Within transition-state theory on RPBE//r2SCAN+rVV10, the reaction SiH3Cl(g) → SiH3* + Cl* (dissociative adsorption) at the two atoms of one dimer (bare Ge and bare Ge) on otherwise H-passivated Si(001)-2×1 surface (2.36 nm² surface cell) (remark: r2SCAN+rVV10 missed its lab check on barriers) is found to have a log₁₀ of the rate of crossing the barrier from the gas, per free site, in s⁻¹, at p = 1 Torr and T = 400 °C of -2.6, a log₁₀ of the rate of crossing the barrier from the gas, per free site, in s⁻¹, at p = 1 Torr and T = 600 °C of -1.5, a log₁₀ of the rate of crossing the barrier from the gas, per free site, in s⁻¹, at p = 1 Torr and T = 800 °C of -0.8 and a log₁₀ of the rate of crossing the barrier from the gas, per free site, in s⁻¹, at p = 1 Torr and T = 1000 °C of -0.2.